DFT results

- TlBiS2(01-12) (R-3m)/WSe2(0001) (P63/mmc) heterojunction: r2SCAN+rVV10 with HSE06 band edges VBO (TlBiS2 − WSe2) -0.157 eV, CBO (TlBiS2 − WSe2) -1.18 eV
- R-3m NaInSe2(10-14) on F-43m ZnTe(110): r2SCAN+rVV10 with HSE06 band edges VBO (NaInSe2 − ZnTe) -1.17 eV, CBO (NaInSe2 − ZnTe) -1.42 eV
- SrTiO3(110) (Pm-3m)/Ga2AsP(100) (P-4m2) [zincblende (110)] heterojunction: r2SCAN+rVV10 with HSE06 band edges VBO (SrTiO3 − Ga2AsP) -3.19 eV, CBO (SrTiO3 − Ga2AsP) -1.62 eV
- Y2Ti2O7(100) (Fd-3m)/BiVO4(010) (C2/c) heterojunction: r2SCAN+rVV10 with HSE06 band edges VBO (Y2Ti2O7 − BiVO4) 0.439 eV, CBO (Y2Ti2O7 − BiVO4) 1.80 eV
- SiO2(100) (P41212)/RbSmO2(10-14) (R-3m) heterojunction: r2SCAN+rVV10 with HSE06 band edges (remark: 4f levels left out) VBO (SiO2 − RbSmO2) -1.91 eV, CBO (SiO2 − RbSmO2) 0.760 eV
- LiF(100) (Fm-3m)/GaAs(100) (F-43m) heterojunction: r2SCAN+rVV10 with HSE06 band edges VBO (LiF − GaAs) -5.87 eV, CBO (LiF − GaAs) 4.68 eV
- Ag2SiS3(10-1) (P21/c)/CuScS2(11-20) (P3m1) heterojunction: r2SCAN+rVV10 with HSE06 band edges VBO (Ag2SiS3 − CuScS2) -0.440 eV, CBO (Ag2SiS3 − CuScS2) 0.219 eV
- P63mc PbI2(0001) [4H polytype] on R-3m RbSmO2(10-14): r2SCAN+rVV10 with HSE06 band edges (remark: 4f levels left out) VBO (PbI2 − RbSmO2) -1.21 eV, CBO (PbI2 − RbSmO2) -3.90 eV
- HgCdO2(11-1) (C2/m)/CuGaSe2(110) (I-42d) heterojunction: r2SCAN+rVV10 with HSE06 band edges VBO (HgCdO2 − CuGaSe2) -1.42 eV, CBO (HgCdO2 − CuGaSe2) -0.934 eV
- LiF(100) (Fm-3m)/KTaO3(100) (Pm-3m) heterojunction: r2SCAN+rVV10 with HSE06 band edges VBO (LiF − KTaO3) -2.76 eV, CBO (LiF − KTaO3) 5.66 eV
- P-3m1 Li2CeN2(0001) on P-3m1 Ge2Sb2Te5(0001): r2SCAN+rVV10 with HSE06 band edges VBO (Li2CeN2 − Ge2Sb2Te5) -0.203 eV, CBO (Li2CeN2 − Ge2Sb2Te5) 2.14 eV
- RbCl(110) (Fm-3m)/CuGaS2(110) (I-42d) heterojunction: r2SCAN+rVV10 with HSE06 band edges VBO (RbCl − CuGaS2) -2.82 eV, CBO (RbCl − CuGaS2) 1.29 eV
- BaSe3(001) (P-421m)/Cu2ZnSnS4(001) (I-4) heterojunction: r2SCAN+rVV10 with HSE06 band edges VBO (BaSe3 − Cu2ZnSnS4) -0.844 eV, CBO (BaSe3 − Cu2ZnSnS4) -0.316 eV
- PtGeSe(010) (Pca21)/CdZnTe2(001) (P-4m2) [zincblende (100)] heterojunction: r2SCAN+rVV10 with HSE06 band edges VBO (PtGeSe − CdZnTe2) 0.0154 eV, CBO (PtGeSe − CdZnTe2) -0.616 eV
- AlInP2(100) (P-4m2) [zincblende (110)]/CaCl2(100) (Pnnm) heterojunction: r2SCAN+rVV10 with HSE06 band edges VBO (AlInP2 − CaCl2) 3.38 eV, CBO (AlInP2 − CaCl2) -1.48 eV
- Y2Ti2O7(110) (Fd-3m)/Gd2Sn2O7(110) (Fd-3m) heterojunction: r2SCAN+rVV10 with HSE06 band edges (remark: 4f levels left out) VBO (Y2Ti2O7 − Gd2Sn2O7) -0.102 eV, CBO (Y2Ti2O7 − Gd2Sn2O7) -0.155 eV